crystal	case	functional	remark	result
amorphous SiCN:H with a hydrogen content of 39 at.% (simulation cell Si36N22C28H54)	reaction Si-C + H2S → Si-SH + H-C of one molecule with one Si-C bond, at one 1.9 Å bond picked as typical, with the attacked Si bonded to 1 N and 3 C, and the leaving C to 1 H and 3 Si at angles of 104°, 110° and 121° to the bond, with the molecule beside it, before it reacts	r2SCAN+rVV10	the glass is a bond-switching model	Bader charge on the attacked Si atom 2.78 e; Bader charge q(C) of the leaving atom -2.05 e; QTAIM charge of the molecule's S atom 0.06 e; QTAIM charge of the transferred H atom -0.07 e
hydrogenated amorphous silicon carbide (SiC:H) with 42% H (modelled as Si40C44H60)	reaction Si-CH3 + H2O → Si-OH + CH4 of one molecule with one Si-CH3 bond, at one 1.85 Å bond picked for a low transition state, with the attacked Si bonded to 4 C, and the leaving C to 3 H and 1 Si at angles of 105°, 111° and 116° to the bond, in the product	r2SCAN+rVV10	the glass is a bond-switching model	Bader charge on the attacked Si atom 2.90 e; QTAIM charge of the molecule's O atom -1.45 e
porous organosilicate glass (SiCOH) with two methyl groups to three Si (modelled as Si27C18O45H54)	reaction Si-CH3 + HF → Si-F + CH4 of one molecule with one Si-CH3 bond, at one 1.84 Å bond picked for a low transition state, with the attacked Si bonded to O at 1.62, O at 1.62, O at 1.63 and C at 1.84 Å, and the leaving C to H at 1.09, H at 1.10, H at 1.10 and Si at 1.84 Å at angles of 110°, 111° and 111° to the bond, in the product	r2SCAN+rVV10	the glass is a bond-switching model	Bader charge on the attacked Si atom 3.27 e; QTAIM charge of the molecule's F atom -0.85 e
amorphous SiO2	reaction Si-O + HCl → Si-Cl + H-O of one molecule with one Si-O bond, at one 1.63 Å bond picked for a low product, with the attacked Si bonded to 4 O, and the leaving O to 2 Si at an angle of 143° to the bond, in the product	r2SCAN+rVV10	a learned potential made the glass	Bader charge on the attacked Si atom 3.20 e; Bader charge q(O) of the leaving atom -1.45 e; QTAIM charge of the molecule's Cl atom -0.75 e; QTAIM charge of the transferred H atom 0.66 e
methyl-terminated OSG (SiCOH) with Me/Si = 1.0 (Si22C22O33H66 cell)	reaction Si-CH3 + HF → Si-F + CH4 of one molecule with one Si-CH3 bond, at one 1.86 Å bond picked for a low transition state, with the attacked Si bonded to 2 O and 2 C, and the leaving C to 3 H and 1 Si at angles of 110°, 111° and 112° to the bond, with the molecule beside it, before it reacts	r2SCAN+rVV10	the glass is a bond-switching model	Bader charge on the attacked Si atom 3.04 e; Bader charge q(C) of the leaving atom -0.75 e; QTAIM charge of the molecule's F atom -0.81 e; QTAIM charge of the transferred H atom 0.76 e